compound; symmetry; case; functional; remark; result
HfNi2P2; P-3m1; -; WC; doubtful: the average over energy may be far from the value at the Fermi level itself, and can even change the other way; N(E) within ~0.2 eV of EF 0.736 states/eV per atom
Ti3Mn; Immm; -; r2SCAN; -; "N(E) within ~0.2 eV of EF 0.710 states/eV per atom; mean magnitude of the group velocity on the Fermi surface 3.094 10⁵ m/s"
Ta2CSe2; R-3m; -; HSE12s; -; N(E) within ~0.2 eV of EF 0.198 states/eV per atom
FeN2; Pnnm; -; LDA; -; "N(E) within ~0.2 eV of EF 0.848 states/eV per atom; max. atomic spin moment ms 0.000 μ_B"
Hf2SnN; R-3m; -; HISS; -; "N(E) within ~0.2 eV of EF 0.433 states/eV per atom; mean magnitude of the group velocity on the Fermi surface 6.754 10⁵ m/s"
BaSr2MgO; P4/mmm; -; LDA; -; N(E) within ~0.2 eV of EF 0.614 states/eV per atom
Nb2WB6; R-3m; on the lattice of Mo2WB6; PBEsol; -; N(E) within ~0.2 eV of EF 0.390 states/eV per atom
La2ZnAl3; R-3m; -; HISS; -; N(E) within ~0.2 eV of EF 0.477 states/eV per atom
CaYRh2; Fm-3m; on the lattice of CaYPt2; r2SCAN; -; "N(E) within ~0.2 eV of EF 0.360 states/eV per atom; mean magnitude of the group velocity on the Fermi surface 8.056 10⁵ m/s; Drude plasma energy ħω_p averaged over directions 5.570 eV; directionally averaged resistivity–mean free path product 13.48 10⁻¹⁶ Ω m²"
VPd; Pmma; +1.5% uniaxial strain along [100]; optPBE-vdW; -; "N(E) within ~0.2 eV of EF 1.360 states/eV per atom; mean magnitude of the group velocity on the Fermi surface 2.579 10⁵ m/s; strain energy 2.559 meV per atom; uniaxial stress (tension positive) 3.540 GPa"
YZrAs; P4/nmm; -; WC+SOC; -; N(E) within ~0.2 eV of EF 0.910 states/eV per atom
SrLaIr; Cmcm; on the lattice of SrLaCo; PBEsol; -; N(E) within ~0.2 eV of EF 0.671 states/eV per atom
Pd5CdSe; P4/mmm; -; rSCAN; -; N(E) within ~0.2 eV of EF 0.301 states/eV per atom
TaIrAl; Imma; -; PBEsol; -; "N(E) within ~0.2 eV of EF 0.885 states/eV per atom; VRH shear modulus G 113.4 GPa; Hill-averaged Young's modulus 294.7 GPa; polycrystalline Poisson's ratio ν (Hill average) 0.299; longitudinal sound velocity vl (polycrystalline) 5.198 km/s; transverse acoustic velocity vT in polycrystalline form 2.784 km/s"
BaSr4; R-3m; -; AM05; -; "N(E) within ~0.2 eV of EF 0.963 states/eV per atom; Drude plasma energy ħω_p averaged over directions 2.336 eV; ħω_p,ab 2.346 eV; unscreened plasma frequency along c 2.318 eV; directionally averaged resistivity–mean free path product 32.56 10⁻¹⁶ Ω m²; basal-plane ρλ 31.97 10⁻¹⁶ Ω m²"
WAl2; Cmcm; at 6 GPa; optB86b-vdW; -; N(E) within ~0.2 eV of EF 0.262 states/eV per atom
B3AlAsSb3; R3m; -; PBEsol; -; N(E) within ~0.2 eV of EF 0.201 states/eV per atom
Rh2CuSi2; P4/mbm; -; r2SCAN+rVV10; -; N(E) within ~0.2 eV of EF 0.200 states/eV per atom
Ru7Rh2; P-31m; -; PBEsol; -; "N(E) within ~0.2 eV of EF 0.992 states/eV per atom; VRH shear modulus G 213.5 GPa; Hill-averaged Young's modulus 527.0 GPa; C11 659.4 GPa; C12 189.7 GPa; C13 148.9 GPa"
TiNb2Mn3; P4/mmm; +1% uniaxial strain along [100], other dimensions held; PBEsol; -; "N(E) within ~0.2 eV of EF 0.718 states/eV per atom; spin polarisation near the Fermi level -13.33 %; max. atomic spin moment ms 0.170 μ_B; strain energy 1.669 meV per atom; uniaxial stress (tension positive) 4.026 GPa"
V2MoRu; Fm-3m; on the lattice of Nb2MoRu; mBEEF; -; N(E) within ~0.2 eV of EF 0.579 states/eV per atom
1T-titanium diselenide; -; -; LDA; -; "N(E) within ~0.2 eV of EF 0.336 states/eV per atom; mean magnitude of the group velocity on the Fermi surface 4.472 10⁵ m/s"
SrCu2In2; I4/mmm; on the lattice of SrIr2In2; HSEsol; -; N(E) within ~0.2 eV of EF 0.396 states/eV per atom
ordered Sn2.5Si1.5C; R3m; -; HSE06; -; N(E) within ~0.2 eV of EF 0.394 states/eV per atom